First-principles data

When SrBa5S2Se4 (C2/m) is calculated with r²SCAN, the mean electronic dielectric constant ε∞ is 4.627 and the long-wavelength refractive index n∞ averaged over polarisation directions is 2.151.